Computed values

vdW-DF3-opt1 gives Pt4Mg2B (Cmmm) (external pressure of 6 GPa) an average DOS within approximately ±0.2 eV of the Fermi level of 0.292 states/eV per atom.

r²SCAN predicts that Ti2PtPd (Pm) (lattice parameters set to NiPdTi2 values) has an average DOS within approximately ±0.2 eV of the Fermi level of 0.839 states/eV per atom and an average Fermi velocity of 3.359 10⁵ m/s.

GW (G0W0 from HSE06) gives Ba3GeO5 (P-43m) a computed Eg^dir of 4.397 eV.

N12 predicts that MgAg2SiTe4 (I-42m) has a hole conductivity effective mass (directional harmonic mean) of 0.233 m_0.